bare amorphous InGaZnO4 substrate, In atom (in C4H10In; bonded to 2 C, and to 2 O of the surface) of reacted InEt3 (split into C4H10In (on O) and C2H5 (on In)), 0.86 nm⁻² coverage | PBEsol ΔSCF on r²SCAN+rVV10 geometries (remark: not checked against measurements; one small patch, and a learned potential made the glass; other products may be lower) | core-level In 3d5/2 binding-energy shift (relative to In bonded to 3 C in gaseous InEt3) -0.08 eV
bare, unpassivated (110) InP, surface In atom (bonded to 3 P, and to F of the adsorbate; 0.3 Å below the adsorbate-free surface's top heavy atom) beside reacted XeF2 (split into Xe (with no bond to the surface), F (on P) and F (on In)), 0.68 nm⁻² coverage | PBEsol ΔSCF on r²SCAN+rVV10 geometries (remark: its lab check passed, but had no case like this; other products may be lower) | core-level In 3d5/2 binding-energy shift (relative to the substrate's own line) -0.18 eV
bare (111) slab of bixbyite-phase In2O3, surface In atom (bonded to 5 O, and to Cl of the adsorbate; 1.2 Å below the adsorbate-free surface's top heavy atom) beside the adsorbed product of the step MoO2Cl2 → MoO2Cl* + Cl*, 0.56 nm⁻² coverage | PBEsol ΔSCF on r²SCAN+rVV10 geometries (remark: its lab check passed, but had no case like this; the product may have lower forms) | core-level In 3d5/2 binding-energy shift (relative to the substrate's own line) 0.34 eV
H-terminated Si(100)-(2×1) (one H per dimer atom), In atom (in C2H6In; bonded to 2 C, and to Si of the surface) of the adsorbed product of the step Si-H* + InMe3 → Si-InMe2* + CH4, 0.85 nm⁻² coverage | r²SCAN ΔSCF on r²SCAN+rVV10 geometries (remark: not checked against measurements; the product may have lower forms) | core-level In 3d5/2 binding-energy shift (relative to In bonded to 3 C in gaseous InMe3) -1.22 eV | initial-state part of the In 3d5/2 shift (relative to In bonded to 3 C in gaseous InMe3) 0.78 eV | final-state (screening) part of the In 3d5/2 shift (relative to In bonded to 3 C in gaseous InMe3) -2.00 eV
amorphous Si3N4 with areal densities of 4.3 × 10¹⁴ NH2/cm² and 4.3 × 10¹⁴ NH/cm², In atom (bonded to 3 C, and to N of the surface) of intact adsorbed InMe3, 0.86 nm⁻² coverage | PBEsol ΔSCF on r²SCAN+rVV10 geometries (remark: not checked against measurements; one small patch, and a learned potential made the glass; the surface is metastable, as it has a lower form; at best metastable, as a reacted form is lower) | core-level In 3d5/2 binding-energy shift (relative to In bonded to 3 C in gaseous InMe3) -2.65 eV
pristine copper (111) substrate, In atom (in CH3In; bonded to C, and to 3 Cu of the surface) of reacted InMe3 (split into CH3In (on Cu) and 2 × CH3 (on Cu)), 1.14 nm⁻² coverage | r²SCAN ΔSCF on r²SCAN+rVV10 geometries (remark: not checked against measurements; other products may be lower) | core-level In 3d5/2 binding-energy shift (relative to In bonded to 3 C in gaseous InMe3, after adding the adsorbate-free surface's work function) -1.57 eV | initial-state part of the In 3d5/2 shift (relative to In bonded to 3 C in gaseous InMe3, after adding the adsorbate-free surface's work function) 1.68 eV | final-state (screening) part of the In 3d5/2 shift (relative to In bonded to 3 C in gaseous InMe3, after adding the adsorbate-free surface's work function) -3.25 eV
dimerized (100) face of Si0.5Ge0.5, each dimer carrying OH on its silicon atom and H on its germanium atom, with the OH groups zigzagging from side to side along the row, In atom (in C2H6In; bonded to 2 C, and to O and Ge of the surface) of reacted InMe3 (split into C2H6In (on Ge and O) and CH3 (on Si)), 0.82 nm⁻² coverage | r²SCAN ΔSCF on r²SCAN+rVV10 geometries (remark: not checked against measurements; one random arrangement of the alloy; other products may be lower) | core-level In 3d5/2 binding-energy shift (relative to In bonded to 3 C in gaseous InMe3) -1.67 eV | initial-state part of the In 3d5/2 shift (relative to In bonded to 3 C in gaseous InMe3) 0.41 eV | final-state (screening) part of the In 3d5/2 shift (relative to In bonded to 3 C in gaseous InMe3) -2.08 eV
Ir(111)-(2×2)-O (θ = 1/4, fcc sites), In atom (in CH3In; bonded to C, and to 3 Ir of the surface) of reacted InMe3 (split into CH3In (on Ir) and 2 × CH3 (on Ir)), 0.98 nm⁻² coverage | RPBE ΔSCF on r²SCAN+rVV10 geometries (remark: not checked against measurements; other products may be lower) | core-level In 3d5/2 binding-energy shift (relative to In bonded to 3 C in gaseous InMe3, after adding the adsorbate-free surface's work function) -0.75 eV